First-principles data

formula & space group & system & theory & remark & result \\
\hline
monoclinic HfO2(001) slab confined between the (001) faces of two Ti3AlC electrodes & - & Hf atom (bonded to 4 O at 1.96 to 2.47 Å, 1 Cl at 2.95 Å, 1 Al at 2.99 Å and 1 Ti at 3.24 Å; bonded to the added Cl; 2.6 Å into the monoclinic HfO2(001) from the electrode's outer plane) at Cl on O's site (2.2 Å into the monoclinic HfO2(001) from the electrode's outer plane) in a stack & r²SCAN ΔSCF & atoms' shifts narrowly missed their lab check; one small model of the interface; the stack's own moments are left out; without the defect, a final state screened by an electron from the metal, up to 1 eV under the poorly screened one; a final state screened by an electron from the metal, up to 1 eV under the poorly screened one; the frozen core made Hf's shifts 21% too large in test molecules & Hf 4f BE shift vs. the same atom without the defect -0.15 eV \\
solid Mg(C14H29OSi2)2 (C14H29OSi2 has SMILES C[Si](C)(C)[CH-]C=C(CC1CCCO1)[Si](C)(C)C) & - & molecular crystal, space group Pccn, 4 formula units per primitive cell & rev-vdW-DF2 & this method missed its lab check on differences between like compounds; this functional's sublimation energies depend on the pseudopotentials & electronic sublimation energy (no vibrational corrections) 175.1 kJ mol⁻¹; heat of sublimation at 298 K (approximated as static energy − 2RT) 170.1 kJ mol⁻¹; ΔE (crystal → unrelaxed gas-phase molecules) 191.3 kJ mol⁻¹; ΔE_intra (crystal conformation → relaxed gas-phase conformation) -16.2 kJ mol⁻¹ \\
monoclinic hafnium oxide & - & (F(O) + Ti(Hf)) complex, charge -1, spin 1, on the O site with 3 Hf at a mean 2.08 Å, about C1 symmetry, nucleus: Hf with 7 O at 2.06 to 2.25 Å, 4.0 Å from the atom with the most spin & PBEsol on HSE06 geometries & hardly checked against measurements for such a metal; the isotropic part lacks core polarization & ¹⁷⁷Hf Fermi contact hyperfine interaction 3.50 MHz; axial part (A∥ − A_iso)/2 of the ¹⁷⁷Hf hyperfine tensor 0.27 MHz \\
reaction [CH3][N]1[SiH]2[N]([CH3])[C]12[CH3]* → cyclo[C(CH3)(NCH3)N(CH3)SiH]* on Ni/Si-terminated NiSi(010) (axes b < a < c) & - & - & optB88-vdW//rev-vdW-DF2 & not checked against measurements; a pose with a barely broken bond is lower & reaction energy E_rxn, non-interacting separate adsorbates 0.44 eV \\
Au & Fm-3m & Ag migration by the vacancy mechanism, on Au's site, paired with a vacancy of Au & r2SCAN & - & Bader atomic charge of silver in the transition-state configuration 0.31 e; local magnetic moment on Ag in the transition state 0 μ_B; saddle-point relaxation volume -3.9 Å3; minimum Ag-Au distance at the transition state 2.69 Å \\
an extra Ta atom in hydrogenated amorphous silicon nitride (SiN:H) with 20% H & - & Fermi level at mid-gap & HSE06 on r²SCAN geometries & not checked against measurements; the glass is a bond-switching model & energetically favored charge state 1 e \\
tantalum(V) nitride & Cmcm, #63 & Pd(Ta) center, on the 4c site with 6 N neighbours at a mean 2.08 Å & HSE06 & less sure for a partly filled d or f shell & (3+/2+) CTL above the VBM 1.41 eV; (3+/2+) CTL below the CBM 0.86 eV; (2+/2−) CTL above the VBM 1.41 eV; (2+/2−) CTL below the CBM 0.86 eV \\
ordered Hf0.5Zr0.5O2 & Pc, #7 & (Sc(Hf) + Si(Hf)) complex, polar orthorhombic phase, Hf and Zr in alternate (001) planes, charge 0, spin 1/2, about C1 symmetry, nucleus: O with 1 Si at 1.76 Å, 1 Zr at 2.50 Å and 1 Sc at 2.80 Å, with the most spin & HSE06 & a lower, rearranged state exists & p-projected spin magnetization within the atom's PAW sphere 0.607 electrons \\